Computed values

When La2W3O12 in C2/c is calculated with DFT-HSE06, the theoretical bandgap is 5.4 eV.